Computed values

We ran BEEF-vdW on orthorhombic Zr2CO (Pmma, no. 51) and found that its cell volume per atom is 12.7 Å3/atom.
When triclinic In2SnTe4S (P1, no. 1) is calculated with PET-OMAD-S (machine-learned potential), the θD from elastic constants is 128.4 K.
We ran r2SCAN+rVV10 on cubic NbCu5 (F-43m, no. 216) (at 6 GPa) and found that its cell volume per atom is 12.1 Å3/atom.
When SrCu2O2 (I41/amd) (+2% uniaxial strain along [001]) is calculated with PET-OMat-S (machine-learned potential), the cell volume per atom is 15.0 Å3/atom.
We ran HSE12s on cubic BaSrFe2O6 (Fm-3m, no. 225) and found that its calculated energy band gap is 0.00 eV.
When CdSiAsP (I212121) is calculated with DD-r2SCANH, the calculated lowest direct band-gap energy E_dir is 1.940 eV.
When triclinic BaBO3 (P1, no. 1) is calculated with DFT-PBEsol, the frequency of the lowest Γ-point optical mode (negative values denote imaginary frequencies) is 51.91 cm-1, the average high-frequency dielectric constant is 2.987 and the n∞ (orientational average) is 1.728.
We ran SevenNet-0 (machine-learned potential) on monoclinic AuSnIn2 (Pm, no. 6) and found that its ΔEf is -0.14 eV/atom.
We ran DFT-HSE06 on tetragonal W2IrPt (P4/mmm, no. 123) (remark: doubtful: it includes the strain energy of another functional's geometry) and found that its energy per atom referenced to the Pmm2 structure is 48.29 meV atom⁻¹.
We ran SevenNet-l3i5+D3(BJ) (machine-learned potential) on rhombohedral MgBi2Te4 (R-3m, no. 166) (+3.6% shear strain between [0001] and [1-100]) (remark: without LO-TO splitting) and found that its highest phonon wavenumber at q = 0 (without LO–TO splitting) is 194 cm-1.
When TiZnBi (I4/mmm) (+5.4% shear strain between [110] and [001]) is calculated with DFT-r2SCAN, the frequency of the lowest Γ-point optical mode (negative values denote imaginary frequencies) is 67.57 cm-1.
When zincblende MgSe (F-43m, no. 216) (-1.2% biaxial strain in the (001) plane) is calculated with DFT (LDA), the strain energy Es is 1.021 meV atom⁻¹ and the mean in-plane normal stress in the tension-positive convention is -0.535 GPa.